Calculations on MnLiAsO4 (Pnma, No. 62) with r²SCAN+U yield a formation energy per atom of -1.95 eV atom⁻¹.
Calculations on Li4P2O7 (P-1, No. 2) with r²SCAN yield a formation energy per atom of -2.54 eV atom⁻¹.
With r²SCAN, we obtain for Ir2B3 (P63/mmc, No. 194) a formation energy per atom of -0.15 eV atom⁻¹.
Calculations on TiSc2O5 (Cmc21, No. 36) with r²SCAN yield a formation energy per atom of -3.68 eV atom⁻¹.
Calculations on Cu3AsTe4 (I-42m) with r²SCAN yield a formation energy per atom of -0.07 eV atom⁻¹.
With r²SCAN, we obtain for Cu2CdGeTe2S2 (C2) a formation energy per atom of -0.35 eV atom⁻¹.
Calculations on kusachiite (CuBi2O4) with r²SCAN+U yield a formation energy per atom of -1.24 eV atom⁻¹.
Calculations on MgCu2SiSeS3 (Cm, No. 8) with r²SCAN+rVV10 yield a formation energy per atom of -0.79 eV atom⁻¹.